Q: What does r²SCAN with independent particles and HSE06's gap give for Ag3AsSe4 (Pmn21) (gap: HSE06, wavelength: 589, thickness: 500)?
A: The polarization-dependent absorption edge shift is 0.41 eV, the α(589 nm) is 21.49 per μm, the theoretical maximum solar cell efficiency for a film 500 nm thick is 26.7 % and the ion-clamped dielectric constant within the independent-particle approximation (IPA) is 9.53.

Task: estimate the DFT-r2SCAN result for YSc₃Ni₄ (P2₁/m).
Answer: RMS Fermi velocity v_F,rms 2.99 10⁵ m/s, plasma frequency along the a axis 3.45 eV, plasma energy along the b direction 3.42 eV and Drude plasma frequency for E ∥ c 2.20 eV

Task: estimate the B3LYP result for TlAg₁₆Al₈B₇S₃₂ (I4̄).
Answer: calculated energy gap 2.85 eV

Task: estimate the DFT-r2SCAN result for the (100) facet of Fe₄Co (I4/mmm).
Answer: γ_surf 2.70 J/m²

Q: What does r²SCAN+rVV10 give for Nb₂CS MAX phase?
A: The ρ_calc is 6.96 g cm⁻³, the energy above the convex hull of competing phases is 1 meV per atom, the atomization energy per atom is 7.06 eV per atom and the density of states at the Fermi level is 0.42 per eV per atom.

Task: estimate the DFT-r2SCAN result for Fe₂Co₂Al₇ (I4/mmm).
Answer: RMS Fermi velocity v_F,rms 3.26 10⁵ m/s, plasma frequency along the a axis 2.57 eV, plasma energy along the b direction 2.57 eV and Drude plasma frequency for E ∥ c 0.53 eV

Task: estimate the DFT-r2SCAN result for Cd₂Sn₂As₃P (C2).
Answer: cell volume per atom 27.6 Å^3/atom

Task: estimate the r²SCAN+rVV10 result for GaGe₂Sb (R3m).
Answer: E_f -0.04 eV per atom

Q: What does DFT-r2SCAN give for MnCo₈ (I4/mmm)?
A: The lowest formation energy of an A_B + B_A antisite defect pair is 0.04 eV.

Q: What does r²SCAN+rVV10 give for ordered Ga₁.₇₅Al₀.₂₅O₃ (P1̄)?
A: The electron density-of-states effective mass is 0.28 m0, the hole DOS mass is 6.07 m0, the closest approach in energy of the next band to the lowest conduction band in the vicinity of the CBM is 2.89 eV, the lightest principal electron mass is 0.28 m0, the m*_e along the heaviest axis is 0.30 m0 and the magnitude of the exchange splitting of the conduction band edge is 0.00 eV.

Task: estimate the G0W0 with spin-orbit coupling result for MgGeAs₂ (I4̄2d).
Answer: calculated energy gap 1.63 eV

Task: estimate the HSE06+D3 result for CuIn₃P₂Te₂ (P4̄m2).
Answer: magnetic moment 0.00 Bohr magnetons per atom

Task: estimate the r²SCAN+rVV10 result for LaZn₃Ge (Cmcm).
Answer: particle elongation (Gibbs–Wulff construction) 1.01, Wulff shape flatness 1.08, surface area fraction of the dominant form on the equilibrium crystal shape 33 %, average surface energy of the equilibrium crystal shape 1.295 J/m², E_form (5 nm NP) -0.346 eV per atom and ECS sphericity 0.95

Q: What does DFT-r2SCAN give for ThCr2Si2-type NdCo₂P₂?
A: The ρ_calc is 7.21 g cm⁻³, the energy above the convex hull of competing phases is -3 meV per atom and the density of states at the Fermi level is 0.39 per eV per atom.

Task: estimate the DFT-r2SCAN result for Ca₃Al₃SbSi₂O₁₄ (P321).
Answer: depth of the in-gap state of the self-trapped hole 2.78 eV and self-trapping energy E_ST of a hole 1.22 eV

Q: What does the study of a defect (r²SCAN, against HSE06's band edges) give for Cl on O's site in rock-salt ZnO (Fm-3m)?
A: The E_f(defect) at E_F = (E_V + E_C)/2 for the most favorable chemical potentials is 1.03 eV.

Task: estimate the DFT-r2SCAN result for a neutral N vacancy in Al₂Ti₅N₃ (R3̄m).
Answer: ΔM_tot per vacancy 0.00 μB

Task: estimate the DFT-r2SCAN result for ZrFe6Ga6 (Immm).
Answer: ρ_calc 7.75 g cm⁻³, energy above the convex hull of competing phases -27 meV per atom, atomization energy per atom 4.17 eV per atom and density of states at the Fermi level 0.37 per eV per atom

Q: What does r²SCAN+rVV10 give for Zn₂AlO₂N (Cmc2₁)?
A: The rigidity modulus is 65 GPa and the E is 172 GPa.

Task: estimate the DFT-r2SCAN result for the (100) surface of Ti3MoIr2 (Cmmm).
Answer: work function 4.68 eV

Q: What does r²SCAN+rVV10 give for kesterite-type Ag₂ZnGeSe₄?
A: The E_f is -0.37 eV per atom.

Q: What does DFT-r2SCAN give for Hf2TaN4 (Fd-3m)?
A: The E_f is -1.58 eV per atom.

Task: estimate the r²SCAN+rVV10 result for the (010) facet of Ba₂ZnP₂ (Ibam).
Answer: γ_surf 0.48 J/m²

Q: What does r²SCAN, for its lowest face give for NbW3 (Fm-3m)?
A: The surface energy is 3.27 J/m² and the work function is 4.69 eV.

Q: What does DFT-r2SCAN give for Sc₃GaO (Pm3̄m)?
A: The cell volume per atom is 16.3 Å^3/atom.

Q: What does DFT-r2SCAN give for Sc5ZrN6 (C2/m)?
A: The E_f is -2.18 eV per atom.

Task: estimate the RPBE result for the (110) facet of Zr₅Te₄ (I4/m).
Answer: RPBE ΔE_ads(*H) -0.41 eV

Q: What does DFT-r2SCAN give for Co₅Al₄Si (P4/mmm)?
A: The cell volume per atom is 11.1 Å^3/atom.

Task: estimate the DFT-r2SCAN result for a neutral O vacancy in pyrochlore Nd₂Ir₂O₇ (O-rich).
Answer: formation energy 4.18 eV

Task: estimate the DFT-PBEsol result for Nb₃Be₂B₂ (Immm).
Answer: E_f -0.58 eV per atom

Task: estimate the DFT-r2SCAN result for double perovskite Ba₂HoTaO₆.
Answer: optical dielectric constant calculated with r2SCAN 4.27

Task: estimate the DFT-HSE06 result for HfSi2O6 (Ibam).
Answer: calculated energy gap 6.75 eV